the tin iridium oxide SnIrO₄ (Cmmm) was studied in r2SCAN, where its ħω_p equals 0.98 eV, its RMS Fermi velocity equals 1.88 ×10⁵ m/s, its λ × ρ0 equals 104 ×10⁻¹⁶ Ω m², its minimum unscreened plasma frequency equals 0.60 eV, its maximum plasma energy ħω_p equals 1.46 eV and its product of bulk resistivity and mean free path (ρ0λ) along the optimal axis equals 50.9 ×10⁻¹⁶ Ω m².
Within r2SCAN, the hafnium iron phosphide HfFe₆P₄ (P6̄m2) is found to have a ħω_p of 0.90 eV, an RMS Fermi velocity of 1.54 ×10⁵ m/s, a λ × ρ0 of 97.8 ×10⁻¹⁶ Ω m², a minimum unscreened plasma frequency of 0.87 eV, a maximum plasma energy ħω_p of 0.96 eV and a product of bulk resistivity and mean free path (ρ0λ) along the optimal axis of 85.7 ×10⁻¹⁶ Ω m².
Within r2SCAN, intermetallic PdZnAl (I4mm) is found to have a ħω_p of 6.90 eV, an RMS Fermi velocity of 9.73 ×10⁵ m/s, a λ × ρ0 of 10.5 ×10⁻¹⁶ Ω m², a minimum unscreened plasma frequency of 5.81 eV, a maximum plasma energy ħω_p of 7.39 eV and a product of bulk resistivity and mean free path (ρ0λ) along the optimal axis of 9.25 ×10⁻¹⁶ Ω m².
the calcium manganese titanium oxide Ca₈Mn₆Ti₂O₂₃ (Pmm2) was studied in r²SCAN+U, where its ħω_p equals 1.98 eV, its RMS Fermi velocity equals 6.91 ×10⁵ m/s, its λ × ρ0 equals 90.5 ×10⁻¹⁶ Ω m², its minimum unscreened plasma frequency equals 0.49 eV, its maximum plasma energy ħω_p equals 2.89 eV and its product of bulk resistivity and mean free path (ρ0λ) along the optimal axis equals 45.0 ×10⁻¹⁶ Ω m².
Within r2SCAN, intermetallic Mg₂Pd₈Bi (Immm) is found to have a ħω_p of 4.20 eV, an RMS Fermi velocity of 5.81 ×10⁵ m/s, a λ × ρ0 of 17.2 ×10⁻¹⁶ Ω m², a minimum unscreened plasma frequency of 3.75 eV, a maximum plasma energy ħω_p of 4.66 eV and a product of bulk resistivity and mean free path (ρ0λ) along the optimal axis of 15.1 ×10⁻¹⁶ Ω m².
Within r2SCAN, ScMg5 (C2/m) is found to have a ħω_p of 4.59 eV, an RMS Fermi velocity of 5.93 ×10⁵ m/s, a λ × ρ0 of 14.7 ×10⁻¹⁶ Ω m², a minimum unscreened plasma frequency of 4.10 eV, a maximum plasma energy ħω_p of 4.96 eV and a product of bulk resistivity and mean free path (ρ0λ) along the optimal axis of 12.7 ×10⁻¹⁶ Ω m².
intermetallic Ni₅PdPt₆ (Immm) was studied in r2SCAN, where its ħω_p equals 5.56 eV, its RMS Fermi velocity equals 4.01 ×10⁵ m/s, its λ × ρ0 equals 8.18 ×10⁻¹⁶ Ω m², its minimum unscreened plasma frequency equals 4.97 eV, its maximum plasma energy ħω_p equals 5.92 eV and its product of bulk resistivity and mean free path (ρ0λ) along the optimal axis equals 7.52 ×10⁻¹⁶ Ω m².
Within r2SCAN, intermetallic MoCr₂Ir₅ (Fmm2) is found to have a ħω_p of 3.40 eV, an RMS Fermi velocity of 3.48 ×10⁵ m/s, a λ × ρ0 of 16.1 ×10⁻¹⁶ Ω m², a minimum unscreened plasma frequency of 3.18 eV, a maximum plasma energy ħω_p of 3.65 eV and a product of bulk resistivity and mean free path (ρ0λ) along the optimal axis of 14.1 ×10⁻¹⁶ Ω m².
Within r2SCAN, the lanthanum gold aluminum silicide LaAu₂Al₄Si (P4/nmm) is found to have a ħω_p of 4.10 eV, an RMS Fermi velocity of 8.00 ×10⁵ m/s, a λ × ρ0 of 25.5 ×10⁻¹⁶ Ω m², a minimum unscreened plasma frequency of 3.04 eV, a maximum plasma energy ħω_p of 4.53 eV and a product of bulk resistivity and mean free path (ρ0λ) along the optimal axis of 21.9 ×10⁻¹⁶ Ω m².
CaAuGa4 (Cmcm) was studied in r2SCAN, where its ħω_p equals 4.83 eV, its RMS Fermi velocity equals 8.55 ×10⁵ m/s, its λ × ρ0 equals 19.2 ×10⁻¹⁶ Ω m², its minimum unscreened plasma frequency equals 4.25 eV, its maximum plasma energy ħω_p equals 5.60 eV and its product of bulk resistivity and mean free path (ρ0λ) along the optimal axis equals 15.4 ×10⁻¹⁶ Ω m².
Within r2SCAN, intermetallic Y₃Ni₄Ga₄ (I4̄3m) is found to have a ħω_p of 2.94 eV, an RMS Fermi velocity of 3.31 ×10⁵ m/s, a λ × ρ0 of 20.2 ×10⁻¹⁶ Ω m² and a spin polarization P of the electric current of 44 %.
intermetallic Mg₇Au₂In (I4/mmm) was studied in r2SCAN, where its ħω_p equals 6.13 eV, its RMS Fermi velocity equals 9.67 ×10⁵ m/s, its λ × ρ0 equals 13.1 ×10⁻¹⁶ Ω m², its minimum unscreened plasma frequency equals 5.36 eV, its maximum plasma energy ħω_p equals 6.48 eV and its product of bulk resistivity and mean free path (ρ0λ) along the optimal axis equals 11.6 ×10⁻¹⁶ Ω m².
Cu2InGa3 (P-4m2) was studied in r2SCAN, where its ħω_p equals 8.35 eV, its RMS Fermi velocity equals 12.4 ×10⁵ m/s, its λ × ρ0 equals 9.08 ×10⁻¹⁶ Ω m², its minimum unscreened plasma frequency equals 8.19 eV, its maximum plasma energy ħω_p equals 8.42 eV and its product of bulk resistivity and mean free path (ρ0λ) along the optimal axis equals 8.95 ×10⁻¹⁶ Ω m².
intermetallic Ba₂AlSn₂ (Ibam) was studied in r2SCAN, where its ħω_p equals 2.65 eV, its RMS Fermi velocity equals 4.44 ×10⁵ m/s, its λ × ρ0 equals 32.6 ×10⁻¹⁶ Ω m², its minimum unscreened plasma frequency equals 1.28 eV, its maximum plasma energy ħω_p equals 3.75 eV and its product of bulk resistivity and mean free path (ρ0λ) along the optimal axis equals 17.3 ×10⁻¹⁶ Ω m².
Within r2SCAN, Hf₅Ge₃B (P6₃/mcm) is found to have a ħω_p of 2.77 eV, an RMS Fermi velocity of 2.91 ×10⁵ m/s, a λ × ρ0 of 20.7 ×10⁻¹⁶ Ω m², a minimum unscreened plasma frequency of 2.22 eV, a maximum plasma energy ħω_p of 3.62 eV and a product of bulk resistivity and mean free path (ρ0λ) along the optimal axis of 12.8 ×10⁻¹⁶ Ω m².
Within r2SCAN, intermetallic La₃MgRh (C2/m) is found to have a ħω_p of 2.73 eV, an RMS Fermi velocity of 3.20 ×10⁵ m/s, a λ × ρ0 of 22.4 ×10⁻¹⁶ Ω m², a minimum unscreened plasma frequency of 2.35 eV, a maximum plasma energy ħω_p of 3.17 eV and a product of bulk resistivity and mean free path (ρ0λ) along the optimal axis of 16.5 ×10⁻¹⁶ Ω m².
intermetallic MgTi₄Rh₅ (P4/mmm) was studied in r2SCAN, where its ħω_p equals 4.16 eV, its RMS Fermi velocity equals 3.39 ×10⁵ m/s, its λ × ρ0 equals 10.1 ×10⁻¹⁶ Ω m², its minimum unscreened plasma frequency equals 1.76 eV, its maximum plasma energy ħω_p equals 4.95 eV and its product of bulk resistivity and mean free path (ρ0λ) along the optimal axis equals 7.21 ×10⁻¹⁶ Ω m².
Within r2SCAN, intermetallic BaIrIn₅ (P4/mmm) is found to have a ħω_p of 4.38 eV, an RMS Fermi velocity of 7.44 ×10⁵ m/s, a λ × ρ0 of 19.8 ×10⁻¹⁶ Ω m², a minimum unscreened plasma frequency of 3.75 eV, a maximum plasma energy ħω_p of 4.67 eV and a product of bulk resistivity and mean free path (ρ0λ) along the optimal axis of 17.4 ×10⁻¹⁶ Ω m².
the barium titanium niobium oxide BaTi₂Nb₂O₆ (P4/mmm) was studied in r²SCAN+U, where its ħω_p equals 1.90 eV, its RMS Fermi velocity equals 3.54 ×10⁵ m/s, its λ × ρ0 equals 53.1 ×10⁻¹⁶ Ω m², its minimum unscreened plasma frequency equals 0.83 eV, its maximum plasma energy ħω_p equals 2.25 eV and its product of bulk resistivity and mean free path (ρ0λ) along the optimal axis equals 39.2 ×10⁻¹⁶ Ω m².
Within r2SCAN, intermetallic SrCaCu (C2/m) is found to have a ħω_p of 3.47 eV, an RMS Fermi velocity of 4.63 ×10⁵ m/s, a λ × ρ0 of 20.4 ×10⁻¹⁶ Ω m², a minimum unscreened plasma frequency of 3.00 eV, a maximum plasma energy ħω_p of 4.22 eV and a product of bulk resistivity and mean free path (ρ0λ) along the optimal axis of 14.8 ×10⁻¹⁶ Ω m².
intermetallic Sc₂AuZn₃ (Fmmm) was studied in r2SCAN, where its ħω_p equals 4.63 eV, its RMS Fermi velocity equals 5.69 ×10⁵ m/s, its λ × ρ0 equals 13.7 ×10⁻¹⁶ Ω m², its minimum unscreened plasma frequency equals 3.81 eV, its maximum plasma energy ħω_p equals 5.90 eV and its product of bulk resistivity and mean free path (ρ0λ) along the optimal axis equals 8.68 ×10⁻¹⁶ Ω m².
Within r2SCAN, the zirconium ruthenium iridium boride ZrRu₂IrB (P4/mmm) is found to have a ħω_p of 4.10 eV, an RMS Fermi velocity of 5.72 ×10⁵ m/s, a λ × ρ0 of 17.0 ×10⁻¹⁶ Ω m², a minimum unscreened plasma frequency of 3.68 eV, a maximum plasma energy ħω_p of 4.29 eV and a product of bulk resistivity and mean free path (ρ0λ) along the optimal axis of 15.7 ×10⁻¹⁶ Ω m².
Within r2SCAN, La5Ru2Pd (I4/mcm) is found to have a ħω_p of 2.52 eV, an RMS Fermi velocity of 3.11 ×10⁵ m/s, a λ × ρ0 of 25.7 ×10⁻¹⁶ Ω m², a minimum unscreened plasma frequency of 2.31 eV, a maximum plasma energy ħω_p of 2.90 eV and a product of bulk resistivity and mean free path (ρ0λ) along the optimal axis of 19.9 ×10⁻¹⁶ Ω m².
Within r2SCAN, intermetallic Pd₄Au₄Zn (I4/mmm) is found to have a ħω_p of 6.22 eV, an RMS Fermi velocity of 8.20 ×10⁵ m/s, a λ × ρ0 of 11.0 ×10⁻¹⁶ Ω m², a minimum unscreened plasma frequency of 5.84 eV, a maximum plasma energy ħω_p of 6.40 eV and a product of bulk resistivity and mean free path (ρ0λ) along the optimal axis of 10.6 ×10⁻¹⁶ Ω m².